Computed values

r2SCAN meta-GGA gives Cl on O's site in amorphous In2O3 (at an O site originally bonded to In at 2.09 Å, In at 2.14 Å, In at 2.21 Å, In at 2.27 Å) (remark: a learned potential made the glass; not checked against measurements; one site in one model; a lower form of another sort isn't counted) a Fermi level, counted upwards from the conduction band minimum, at which the ion takes two electrons and parts into a neutral O vacancy and a distant ion (charge +1) of 0.76 eV. r2SCAN+rVV10 predicts that adsorbed NH2 on amorphous Ta2O5 at an OH coverage of 4.7 groups per nm² (coverage 0.79 per nm², reacted: NH4 (with H2 from the surface, unbound)) (remark: not checked against measurements; one small patch, and a learned potential made the glass; the surface is metastable, as it has a lower form; other products may be lower) has a reactive adsorption energy relative to the gas-phase molecule (negative = exothermic) of -0.98 eV. TASK gives V_O–N complex near the a-HfO2/a-SiO2 interface (1.5 Å from interface 1 on the amorphous SiO2 side) (remark: one site in one model; the same calculation in HSE06 missed its lab check) an ε(+1/-1) − E_VBM, a-HfO2 of 1.07 eV. ωB97M-V/SMD//B3LYP-D4 gives H3O⁺-mediated Mo–O bond hydrolysis in MoO2(OH)–OMoO2OH (MoO3 cluster model) in aqueous solution (no further explicit waters, etchant at 1 mol/L, hydrolysis) (remark: this method missed its lab check; rough, as its top isn't a saddle; the metal has fewer neighbors than in many solids, so may react far more easily than its film; the metal may hold too few waters; with so few waters the barrier may be far off; ωB97M-V's barriers on metals are below measured ones; forms with a further bridge, which can be much lower, were left out) a gas-phase electronic component of the free-energy barrier at 25 °C of -76.2 kJ/mol, an implicit solvation contribution to the free energy barrier at 25 °C of 77.1 kJ/mol, a contribution of the zero-point energy change to the free energy of activation at 25 °C of 3.9 kJ/mol, a thermal correction to ΔH‡ at 25 °C (ZPE not included) of -2.0 kJ/mol and a −TΔS contribution to ΔG‡ at 25 °C of 41.0 kJ/mol. r2SCAN ΔSCF on r2SCAN+rVV10 geometries predicts that a surface Ti atom (bonded to 5 O, and to O of the adsorbate; 1.6 Å below the adsorbate-free surface's top heavy atom) beside intact adsorbed MeCHO on hydroxyl-covered anatase TiO2(001) with a terminal OH density of 4.7 × 10¹⁴ cm⁻² (surface coverage 0.78 nm⁻²) (remark: the real surface's full reconstruction is left out; its calibration, in a metal, may not carry over; at best metastable, as a reacted form is lower; less sure for a transition metal in a compound) has a Ti 2p3/2 BE (vs. E_vac of the adsorbate-free surface, one-point calibration to experiment) of 463.45 eV. binary-encounter-Bethe (BEB) theory on G0W0 levels//ωB97X-D3(BJ) gives gaseous Ni(CO)(N2) (name: carbonyl(dinitrogen)nickel) (remark: not checked against measurements) a maximum total electron ionization cross section σ_max of 11.2 Å² and an electron energy at which the ionization cross section peaks of 103 eV. HSE06 hybrid DFT gives antisite Si on the C sublattice next to vanadium on the Si site in 4H-carborundum [P6_3mc, no. 186] (4H polytype, charge +2, spin 1/2, on the hexagonal site of C and the hexagonal site of Si, about Cs symmetry, nucleus: Si with 4 C at 1.86 to 1.93 Å and 1 V at 2.64 Å, 2.64 Å from the atom with the most spin) a spin-up minus spin-down electron count in the atom's Voronoi cell of 0.013 electrons, a PAW-sphere s spin population of the atom of 0.001 electrons, a PAW-sphere p spin population of the atom of -0.003 electrons and a d-projected spin magnetization within the atom's PAW sphere of 0.006 electrons. DFT (PBEsol) predicts that perovskite SrZrO3 with 2 Zr replaced by Sn in a supercell of 8 formula units (single stress-free SQS, space group P21/m, pseudocubic axes a ≤ b ≤ c, single-domain response at 0 K and constant strain) (remark: the same calculation in r2SCAN+rVV10 missed its lab check) has a ⟨ε_s⟩ of 29.6, a static relative permittivity along the a axis of 32.9, a static dielectric tensor component ε_bb of 27.9 and a total (ionic + electronic) dielectric constant in the c direction of 28.0. PBEsol on rescaled r2SCAN geometries gives an extra B atom in amorphous Ti35Si22N43 (mean over cells, without zero-point energy) (remark: not checked against measurements; a most stable site has a host atom moved to another place, and a lower one may have been missed; a learned potential made the glass) a solution energy per atom at the lowest-energy site, referenced to α-rhombohedral B of -0.15 eV. ωB97M-V/SMD//B3LYP-D4 with no outer waters gives aqueous [Zn(C5H7NO4)(H2O)3] (trigonal bipyramidal, singlet, ligand bound by 1 amine N and 1 carboxyl O; ligand, in any protonation state: L-glutamate) a Wiberg bond index (WBI) for Zn–O(carboxyl) of 0.13, a Wiberg bond index between Zn and the amine N of the ligand of 0.18, a WBI_min(Zn–OH2) of 0.10 and a highest WBI among the Zn–H2O bonds of 0.15. r2SCAN+rVV10 gives the (110) surface of rock salt (Fm-3m) ZnO (Δμ(H2O) = -1.0 eV vs. the isolated molecule at 0 K, lowest surface-energy termination found) (remark: not checked against measurements) a H2O surface density of 5.8 H2O per nm². r2SCAN meta-GGA gives the Ti–F complex (Ti_Zr–F_i) in baddeleyite (zirconium(IV) oxide) (in the q = -1 charge state) a Bader atomic charge at a single O site (distance to defect centre: 2.8 Å) of -1.29 e, a Bader atomic charge at a single O site (distance to defect centre: 3.0 Å) of -1.20 e, a Bader atomic charge at a single O site (distance to defect centre: 3.2 Å) of -1.35 e, a Bader atomic charge at a single O site (distance to defect centre: 3.3 Å) of -1.34 e, a Bader atomic charge at a single O site (distance to defect centre: 3.4 Å) of -1.33 e and a ⟨q_Bader⟩ over 2 O atoms at 3.6 Å from the defect centre of -1.31 e. r2SCAN-D4/SMD//B3LYP-D4 predicts that the combined attack of H3PO4(aq) and H3O⁺(aq) that cleaves the Si–N bond in silicon nitride modeled as the cluster Si(NHSiH3)2(OH)-NHSiH3 (3 extra explicit H2O, [preassociated etchant] = 1 M, associative alternative to the lowest-energy path found) (remark: this method missed its lab check; ωB97M-V's Si-N barriers are far below those from measured etch rates) has an overall free-energy barrier ΔG‡ (25 °C, largest climb from the reactants or any earlier minimum) of 48.2 kJ/mol. HSE06-D3(BJ)//r2SCAN+rVV10 gives the reaction O-H* + W(NtBu)2(NMe2)2 → O-W(NtBu)(NHtBu)(NMe2)2* (addition across a double bond) on α-cristobalite SiO2(101) with a single-silanol density of 4.9 nm⁻² (lateral cell size 1.63 nm²) a theoretical thin-slab band gap including surface states before the reaction of 7.76 eV, an ε_HOMO of the starting slab relative to the vacuum level of -9.20 eV, a position of the initial slab's lowest empty electronic state relative to E_vac of -1.44 eV and a theoretical post-reaction bandgap of the thin slab with surface states included and the products still adsorbed of 4.18 eV. ωB97M-V without VV10//ωB97X-D3(BJ) gives gaseous Mo(CO)5(NMe3) (name: pentacarbonyl(trimethylamine)molybdenum) a net dipole moment of 6.10 D. B3LYP-D4/C-PCM with 12 explicit outer waters predicts that aqueous-phase [Ca(C6H5O2)(H2O)5]+ (pentagonal bipyramidal, singlet, ligand bound by 1 phenolic O and 1 phenolic OH, protonated at coordinated phenolic O; ligand, in any protonation state: catecholate) has a mean Ca–O bond length to the ligand's phenol group of 2.389 Å, a mean bond length from Ca to the ligand's phenolic OH of 2.446 Å, a mean Ca–O(H2O) bond length of 2.457 Å, a number of H-bonds donated by the solute to the outer waters of 11 and a number of H-bonds accepted from outer-shell waters of 6. r2SCAN+rVV10 predicts that a freestanding ZrO2 membrane with (001) faces and 6 cation layers, derived from the monoclinic P21/c polymorph (bare 2×1 supercell of 54 Å² with 1 Ti substituting for Zr, dopants in the surface cation layer) (remark: not checked against measurements) has a solution energy relative to rutile TiO2 and monoclinic ZrO2 of -0.582 eV per Ti and a doping-induced change in the vacuum level difference (dopant-side surface minus opposite surface) of -0.09 eV. r2SCAN+rVV10 predicts that a free-standing (111) slab of polar orthorhombic (Pca21) ZrO2 with 6 cation layers (P along c, +P face capped with 1 OH⁻ and −P face with 1 H⁺, 2 Al substituting Zr plus 1 O vacancy per 46 Å² cell, dopants in the top cation layer of the −P face) (remark: not checked against measurements; includes a lasting rearrangement of the host; sensitive to the arrangement of H) has a dopant-induced shift in the vacuum-level step ΔE_vac (P+ surface minus P− surface) of -0.90 eV. RPBE//rev-vdW-DF2 gives the reaction MoH2(EtCp)2* → MoH2(EtCp)* + (EtCp)* on Mo(110) (remark: an adsorbate's ring lies on the surface, and has nearly left its metal; it probably has a faster way to split) an energy barrier for the surface reaction from the adsorbed initial state of 0.42 eV. LAK on r2SCAN geometries gives an O atom (bonded to 1 Ga and 3 Zn; 2.39 Å from the defect) at interstitial H (charge -1; as H on metal; nearest metals Ga at 1.7 Å, Ga at 1.8 Å, Zn at 2.7 Å, Zn at 3.0 Å and Ga at 3.1 Å) in amorphous Ga-Zn oxide (Ga:Zn = 2:1) (remark: such values missed their lab check; a learned potential made the glass; usually not the lowest form at this charge) a C_Q(¹⁷O) of 1.89 MHz. r2SCAN ΔSCF on r2SCAN+rVV10 geometries predicts that a surface Rh atom (bonded to 9 Rh, and to C and Co of the adsorbate; 0.2 Å above the adsorbate-free surface's top heavy atom; one of 2 alike) beside intact adsorbed CoCp2 on bare (111)-oriented rhodium surface (surface coverage 1.01 nm⁻²) (remark: its lab check passed, but had no case like this; partly dissociated, with a bond stretched by over 18%; includes a rearrangement of the slab) has a Rh 3d5/2 core-level binding energy (CLBE, Fermi-level reference, aligned to one measured peak) of 307.00 eV, a rhodium 3d5/2 core-electron binding energy shift (ΔCEBE) from the same level in the substrate of -0.22 eV, a Rh 3d5/2 XPS shift due to initial-state effects, measured from the substrate's own peak of -0.38 eV and a Rh 3d5/2 core-level shift from the substrate line (final-state part only) of 0.16 eV. HSE06 on r2SCAN+rVV10 geometries predicts that Hf0.5Zr0.5O2 with the monoclinic P21/c structure, Ga acceptors on 12.5% of the cation sublattice, O-site vacancies (3.12%) providing charge compensation (film constrained in plane to the (001) net of the polar phase, biaxially strained by -2%, own lowest-energy orientation, alloy modeled by one Hf14Zr14Ga4O62 SQS) (remark: not checked against measurements) has a shift of the highest occupied level from its position in the polar Pca2_1 film, using anion alignment of -0.08 eV and a conduction band minimum relative to that of the polar Pca21 film (aligned at the anions) of -0.10 eV. r2SCAN meta-GGA predicts that copper on the aluminum sublattice at the Al-core 30° Shockley partial dislocation in aluminium antimonide (AlSb) [F-43m, no. 216] (Burgers vector 1/6⟨112⟩, line along ⟨110⟩, glide plane (111), core structure: glide set, with its core atoms paired along the line, one defect per 17.5 Å of line) (remark: this method missed its lab check in Si) has a defect–dislocation interaction energy, attraction counted as positive, Fermi energy 0.14 eV above the valence band edge of 1.11 eV and a defect–dislocation interaction energy, attraction counted as positive, Fermi energy 1 eV above the valence band edge of -0.11 eV. HSE06-D3(BJ)//r2SCAN+rVV10 gives the etch step (*Ge)(*GeH)2Ge• + NF3(g) → (*Ge)(*GeH)2GeF + NF2(g) (the dangling bond taking F from NF3) on (110) surface of germanium with every outermost atom terminated by a single hydrogen atom (1.36 nm² slab model) (remark: its k-points omit Γ, so the gap may be too wide) a slab LUMO energy vs. vacuum after reaction, with any gas-phase product removed of -2.89 eV.